According to r²SCAN, orthorhombic zirconium(IV) oxide in Pnma, No. 62 has a hole mass parallel to the c-axis of 2.2 mₑ, a hole eff. mass (a direction) of 2.8 mₑ and a hole mass along the b-axis of 2.9 mₑ. At the r2SCAN+rVV10 level, rhombohedral KRuCl6 in R-3, No. 148 shows a basal-plane hole effective mass of 3.9 mₑ and a hole mass parallel to the c-axis of 6.5 mₑ. According to r2SCAN+rVV10, monoclinic C8H16N2S4 in P2_1/c, No. 14 has a hole eff. mass (a direction) of 9.6 mₑ and a hole mass along the b-axis of 15 mₑ. According to r2SCAN+rVV10, triclinic C6H7N3OS in P-1, No. 2 has an effective hole mass along a direction 11 degrees from the crystallographic b axis of 1.1 mₑ, a valence-band hole effective mass at an angle of 15° to c of 6.3 mₑ and a hole effective mass mh* at 9° from the (100) normal of 11 mₑ. At the r2SCAN+rVV10 level, monoclinic C4H7KO6 in Cc, No. 9 shows a valence-band hole effective mass at an angle of 4° to c of 5.0 mₑ and a hole effective mass mh* at 4° from the (100) normal of 22 mₑ. According to r²SCAN, rhombohedral Ba2PbAs2O6 in R-3m, No. 166 has a basal-plane hole effective mass of 7.8 mₑ and a hole mass parallel to the c-axis of 0.91 mₑ. According to r²SCAN, CrVO4-type indium orthophosphate has a hole eff. mass (a direction) of 2.1 mₑ, a hole mass along the b-axis of 4.9 mₑ and a hole mass parallel to the c-axis of 17 mₑ. At the r²SCAN level, Ba6Gd2W3O18 in R-3m shows a basal-plane hole effective mass of 2.5 mₑ and a hole mass parallel to the c-axis of 7.2 mₑ. According to r²SCAN, K3PdHS2O6Cl2 in Cmc21 has a hole mass parallel to the c-axis of 6.0 mₑ. At the r2SCAN+U level, triclinic Tb2Co(SO4)2(TeO3)2 in P-1, No. 2 shows a mh at 6° to [100] of 6.5 mₑ and a hole mass 17° off [11−1] of 14 mₑ. At the r2SCAN+rVV10 level, monoclinic RhI2Br in C2/m, No. 12 shows a hole mass along the b-axis of 1.8 mₑ, a hole mass parallel to the c-axis of 2.4 mₑ and a mh* normal to the bc plane of 3.1 mₑ. According to r²SCAN, tetragonal AgHgF4 in I4/mcm, No. 140 has a basal-plane hole effective mass of 17 mₑ. According to r²SCAN, rhombohedral LuBiCd2O6 in R-3, No. 148 has a basal-plane hole effective mass of 2.6 mₑ and a hole mass parallel to the c-axis of 7.3 mₑ. At the r²SCAN level, tetragonal KBa2Al2F11 in I4/mmm, No. 139 shows a basal-plane hole effective mass of 8.8 mₑ. According to r²SCAN, tetragonal CeMgPa2O8 in I-4m2, No. 119 has a basal-plane hole effective mass of 1.7 mₑ and a hole mass parallel to the c-axis of 2.5 mₑ. At the r2SCAN+rVV10 level, tetragonal Ca3SnTe4 in P4/mmm, No. 123 shows a basal-plane hole effective mass of 0.076 mₑ. At the r²SCAN level, orthorhombic LaCoS3 in Pnma, No. 62 shows a hole mass along the b-axis of 0.35 mₑ, a hole eff. mass (a direction) of 0.60 mₑ and a hole mass parallel to the c-axis of 1.6 mₑ. At the r²SCAN level, monoclinic Ba3Er2Cu2PtO10 in C2/m, No. 12 shows a mh at 14° to [100] of 5.0 mₑ, a hole mass along the b-axis of 5.0 mₑ and a hole mass 14° off the ab-plane normal of 24 mₑ. At the r2SCAN+rVV10 level, Rb8Sb2Se in Immm shows a hole mass along the b-axis of 2.4 mₑ, a hole eff. mass (a direction) of 2.4 mₑ and a hole mass parallel to the c-axis of 3.0 mₑ. According to r²SCAN, WZ gallium monoarsenide has a basal-plane hole effective mass of 0.47 mₑ and a hole mass parallel to the c-axis of 0.80 mₑ. Experiment gives GaAs (F-43m) a hole mass of 0.51 m_e (density-of-states). Experiment gives GaAs (zincblende, F-43m) a hole mass of 0.48 m_e (298 K). According to r²SCAN, KNi2Se3 in R-3m has a basal-plane hole effective mass of 1.4 mₑ and a hole mass parallel to the c-axis of 2.4 mₑ. According to r²SCAN, monoclinic TeSe2O6 in P2_1/c, No. 14 has a hole effective mass mh* at 18° from the (100) normal of 0.36 mₑ, a hole mass along the b-axis of 0.39 mₑ and a valence-band hole effective mass at an angle of 18° to c of 3.9 mₑ. According to r²SCAN, monoclinic BaGaPaO5 in C2/c, No. 15 has a hole mass 6° off [10−1] of 1.4 mₑ, an effective mass of holes in the [101] direction of 2.2 mₑ and a hole mass along the b-axis of 11 mₑ. At the r²SCAN level, orthorhombic CsLiLa2O4 in Cmcm, No. 63 shows a hole mass parallel to the c-axis of 3.0 mₑ, a hole mass along the b-axis of 7.0 mₑ and a hole eff. mass (a direction) of 9.9 mₑ.